* RuV₄Nb in #38: PET-OMAD-S (machine-learned potential) bulk modulus 193 GPa
* RuSrPF in #129: PET-MAD-S 1.6 (machine-learned potential) bulk modulus 84 GPa
* Ti₂TaSi₃ in #10: DFT-PBEsol bulk modulus 153 GPa
* Ni₆GeTe₂ in #107: DFT-r2SCAN bulk modulus 124 GPa
* GaHf₅ in #65: PET-MAD-S 1.6 (machine-learned potential) bulk modulus 94 GPa
* Al₃Ag₄ in #146: DFT-HSE06 bulk modulus 91 GPa
* FeMnSi in #189: DFT-PBEsol bulk modulus 194 GPa
* PdMoTiHf in #99: PET-OMAD-S (machine-learned potential) bulk modulus 154 GPa
* Al₂In₅NP₆ in #8: SevenNet-l3i5+D3(BJ) (machine-learned potential) bulk modulus 70 GPa
* Ag10Zn2AsP in I4/mmm: DFT-PBEsol bulk modulus 99 GPa
* Bi₂PtSr₆ in #189: DFT-PBEsol bulk modulus 31 GPa
* CuFe₄Ni₃ in #65: DFT-PBEsol bulk modulus 201 GPa
* Al₄IrCo₃ in #47: PET-OMat-S (machine-learned potential) bulk modulus 186 GPa
* Ni₄Co₃Fe₂ in #12: MEAM (force field) (remark: doubtful: it relaxed to a cell whose proportions differ from the given one's by over 8%) bulk modulus 200 GPa
* Ni₂Fe₃Mn₂ in #12: MEAM (force field) (remark: not the ground state) bulk modulus 162 GPa
* GaAgAuY in #44: DFT-r2SCAN bulk modulus 96 GPa
* AlGaPdLa in #160: DFT-PBEsol bulk modulus 86 GPa
* Mn₂Li₃NaBr₄Cl₄ in #6: DFT-r2SCAN bulk modulus 23 GPa
* Ti3RhCo2Ir6 in P2/m: DFT-PBEsol bulk modulus 298 GPa
* TaVN in Cm: MACE-MPA-0 (machine-learned potential) bulk modulus 247 GPa
* AuLaSi in #63: DFT-PBEsol bulk modulus 97 GPa
* VRu3Ge2 in P4/mmm: PET-OMat-S (machine-learned potential) bulk modulus 213 GPa
* BiLuO₂ in #166: vdW-DF-cx bulk modulus 115 GPa
* MoNb₂Ta₅C₈ in #6: PET-OMAD-S (machine-learned potential) bulk modulus 273 GPa
* SrPd3Ga in P4/nmm: MACE-MPA-0 (machine-learned potential) bulk modulus 78 GPa
* AlGa₃P₃As in #6: GFN1-xTB (tight binding) bulk modulus 67 GPa
* Ba5CaO6 in C2/m: rigid-ion Morse (force field) bulk modulus 62 GPa
* RuZr₆Te₂ in #189: PET-OMat-S (machine-learned potential) bulk modulus 103 GPa
* Au₆La₂Ca in #191: DFT-PBEsol bulk modulus 76 GPa
* Al₃In₂P₅ in #5: DFT-r2SCAN bulk modulus 81 GPa
* Mg2TeO5 in C2/c: MACE-MPA-0 (machine-learned potential) bulk modulus 127 GPa
* PdPt₄Zr in #63: PET-OMAD-S (machine-learned potential) bulk modulus 222 GPa